We ran r2SCAN+rVV10 on LaPmRb<sub>2</sub>Se<sub>4</sub> (P2/m) and found that its Bader volume averaged over Rb sites is 28.8 Å3, its Bader volume averaged over La sites is 22.2 Å3, its Bader volume averaged over Pm sites is 19.7 Å3 and its Bader volume averaged over Se sites is 40.5 Å3.